Calculated properties

PBEsol predicts that Ga5N2PAs2 (R3m) (-1.6% biaxial strain in the (0001) plane) has a volume of 17.0 Å³/atom. mBEEF gives La2Co4GeSb3 (P-4m2) a volume of 18.7 Å³/atom. SevenNet-l3i5 (machine-learned potential) gives SmLuSi (I4/mmm) a volume of 25.6 Å³/atom. PBEsol predicts that ordered CdSnS0.5Te1.5 (P4/mmm) has a volume of 27.0 Å³/atom. PET-OMat-S (machine-learned potential) gives TaCrAl6 (P4/mmm) a volume of 15.2 Å³/atom. PBEsol predicts that VRe8 (I4/mmm) has a volume of 14.5 Å³/atom. r²SCAN gives BeCN2 (I-42d) a volume of 9.4 Å³/atom. HSE06 predicts that RbNaSc2S4 (P-6m2) has a volume of 22.3 Å³/atom. rev-vdW-DF2 predicts that CaNi2Sb2O4Se2 (I4/mmm) (ε_[110] = -1.2%, uniaxial) has a volume of 16.3 Å³/atom. MACE-MPA-0 (machine-learned potential) predicts that CaB2S4 (Cccm) has a volume of 18.1 Å³/atom. optB86b-vdW predicts that CBrN (I4mm) (4 GPa) has a volume of 19.5 Å³/atom. PBEsol predicts that Rb2PdPtO4 (Amm2) (biaxially strained by +1.2% in the (100) plane) has a volume of 21.8 Å³/atom.